Task: estimate the r2SCAN+rVV10 result for the reaction B-O + H2 → B-H + H-O of one molecule with one B-O bond in borosilicate glass with four B to 15 Si (modelled as Si30B8O72) (at one 1.37 Å bond picked for a low transition state, with the attacked B bonded to 3 O, and the leaving O to 1 B and 1 Si at an angle of 125° to the bond, at the transition state) (remark: the glass is a bond-switching model; the attacked bond doesn't fully break).
Answer: Bader charge of the attacked B 2.36 e, Bader charge of the leaving O -1.54 e, Bader charge of the molecule's attacking H -0.53 e and Bader charge of the transferred H 0.53 e